Calculated properties

Crystal & Space group & Theory & Result \\
\hline
monoclinic ordered Al$_{0.25}$Ga$_{0.75}$SnTe & Pm, monoclinic & rVV10 & average nearest-neighbor distance around Ga (CN = 4) 2.771 Å; average nearest-neighbor distance around Al (CN = 4) 2.739 Å \\
monoclinic BeGaSiN$_{3}$ & Cc, monoclinic & r2SCAN meta-GGA & average nearest-neighbor distance around Ga (CN = 4) 1.932 Å \\
monoclinic Tl$_{3}$AlGa$_{2}$Se$_{4}$Te$_{2}$ & Cm, monoclinic & r2SCAN+D3(BJ) & average nearest-neighbor distance around Ga (CN = 4) 2.554 Å; average nearest-neighbor distance around Al (CN = 4) 2.543 Å \\
AlGa3S4I4 & Cm & r2SCAN+D3(BJ) & average nearest-neighbor distance around Ga (CN = 4) 2.368 Å; average nearest-neighbor distance around Al (CN = 4) 2.343 Å \\
monoclinic InGa$_{2}$Al$_{2}$B$_{3}$P$_{8}$ & P2, monoclinic & r2SCAN meta-GGA & average nearest-neighbor distance around Ga (CN = 4) 2.330 Å; average nearest-neighbor distance around In (CN = 4) 2.466 Å \\
monoclinic AlGaSSe$_{2}$ & Cc, monoclinic & r2SCAN meta-GGA & average nearest-neighbor distance around Ga (CN = 4) 2.392 Å; average nearest-neighbor distance around Al (CN = 4) 2.368 Å \\
Mg4Al3GaTe4Se6 & Cm & rev-vdW-DF2 & average nearest-neighbor distance around Ga (CN = 4) 2.556 Å; average nearest-neighbor distance around Al (CN = 4) 2.527 Å \\
monoclinic ordered In$_{0.5}$Ga$_{0.5}$B$_{2}$As$_{3}$ & Cm, monoclinic & r2SCAN meta-GGA & average nearest-neighbor distance around Ga (CN = 4) 2.432 Å; average nearest-neighbor distance around In (CN = 4) 2.539 Å \\
monoclinic InAl$_{4}$GaSe$_{5}$S & Cm, monoclinic & r2SCAN+D3(BJ) & average nearest-neighbor distance around Ga (CN = 4) 2.494 Å; average nearest-neighbor distance around Al (CN = 4) 2.458 Å \\
InGaAl2B2P6 & P1 & r2SCAN meta-GGA & average nearest-neighbor distance around Ga (CN = 4) 2.366 Å \\
Al2InGaN4 & Cm & r2SCAN meta-GGA & average nearest-neighbor distance around Ga (CN = 4) 1.942 Å; average nearest-neighbor distance around In (CN = 4) 2.113 Å \\
monoclinic AlGaSe$_{3}$ & Cc, monoclinic & HSE06 hybrid DFT & average nearest-neighbor distance around Ga (CN = 4) 2.434 Å; average nearest-neighbor distance around Al (CN = 4) 2.410 Å \\